First-principles data

antimony, ultrathin sheet | DFT-LDA | mean in-plane Young's modulus of the sheet 44.17 N/m
SeTeW, ultrathin sheet | PET-MAD-S 1.6 (machine-learned potential) | mean in-plane Young's modulus of the sheet 80.86 N/m
zirconium(IV) sulfide, ultrathin sheet | DFT (PBE) | mean in-plane Young's modulus of the sheet 72.54 N/m
molybdenum diselenide, ultrathin sheet | MACE-MPA-0 (machine-learned potential) | mean in-plane Young's modulus of the sheet 99.15 N/m
Mo3S4Se2, ultrathin sheet | GFN1-xTB (tight binding) | mean in-plane Young's modulus of the sheet 77.81 N/m
GeS2Se2Ti, ultrathin sheet | DFT (PBE) | mean in-plane Young's modulus of the sheet 58.95 N/m
tungsten telluride, ultrathin sheet | MACE-MPA-0+D3(BJ) (machine-learned potential) | mean in-plane Young's modulus of the sheet 102.4 N/m
Bi2GeTe4, ultrathin sheet | PET-MAD-S 1.6 (machine-learned potential) | mean in-plane Young's modulus of the sheet 68.17 N/m
ordered WS1.5Se0.5, ultrathin sheet | GFN1-xTB (tight binding) | mean in-plane Young's modulus of the sheet 111.7 N/m
Al2SeS, sheet | WC | mean in-plane Young's modulus of the sheet 76.11 N/m
TiS2, sheet | DFT (PBEsol) | mean in-plane Young's modulus of the sheet 81.46 N/m
OSb2Se2, ultrathin sheet | PET-MAD-S 1.6+D3(BJ) (machine-learned potential) | mean in-plane Young's modulus of the sheet 164.3 N/m
nickel(II) bromide, ultrathin sheet | DFT (PBEsol) | mean in-plane Young's modulus of the sheet 48.79 N/m | largest spin moment on one atom 1.334 μB
molybdenum ditelluride, ultrathin sheet | DFT (PBE) | mean in-plane Young's modulus of the sheet 77.25 N/m
SnBiSbTe4, sheet | DFT (PBEsol) | mean in-plane Young's modulus of the sheet 71.32 N/m
PtSe2, sheet | CHGNet 0.3.0 (machine-learned potential) | mean in-plane Young's modulus of the sheet 16.92 N/m
indium monosulfide, ultrathin sheet | MACE-MPA-0+D3(BJ) (machine-learned potential) | mean in-plane Young's modulus of the sheet 60.39 N/m
SeTeV, ultrathin sheet | PET-OMat-S (machine-learned potential) | mean in-plane Young's modulus of the sheet 50.79 N/m
magnesium thioaluminate, ultrathin sheet | PBE+D3 | mean in-plane Young's modulus of the sheet 114.3 N/m
manganese iodide, ultrathin sheet | PET-OMat-S (machine-learned potential) (remark: not the ground state) | mean in-plane Young's modulus of the sheet 25.78 N/m
ordered In2S0.5SeTe1.5, ultrathin sheet | PET-OMAD-S (machine-learned potential) | mean in-plane Young's modulus of the sheet 36.91 N/m
MoO2, sheet | DFT (PBEsol) | mean in-plane Young's modulus of the sheet 217.9 N/m
Si, sheet | PET-OMat-S (machine-learned potential) | mean in-plane Young's modulus of the sheet 66.29 N/m
SSeTi, ultrathin sheet | DFT (PBEsol) | mean in-plane Young's modulus of the sheet 75.14 N/m
tin(IV) sulfide, ultrathin sheet | DFT (PBEsol) | mean in-plane Young's modulus of the sheet 70.22 N/m
germanium monoselenide, ultrathin sheet | PW91 | mean in-plane Young's modulus of the sheet 33.95 N/m
MoSTe, ultrathin sheet | r2SCAN+D3(BJ)-ATM | mean in-plane Young's modulus of the sheet 103.0 N/m
tin(IV) selenide, ultrathin sheet | DFT (r2SCAN) | mean in-plane Young's modulus of the sheet 64.18 N/m
GaS, sheet | PET-OMat-S (machine-learned potential) | mean in-plane Young's modulus of the sheet 75.07 N/m
BiSbSeTe2, ultrathin sheet | DFT (PBE) | mean in-plane Young's modulus of the sheet 52.46 N/m
germanium monosulfide, ultrathin sheet | DFT (PBE) (remark: doubtful: it relaxed to a cell whose proportions differ from the given one's by over 8%) | mean in-plane Young's modulus of the sheet 17.71 N/m
hafnium diselenide, ultrathin sheet | DFT (PBEsol) | mean in-plane Young's modulus of the sheet 69.92 N/m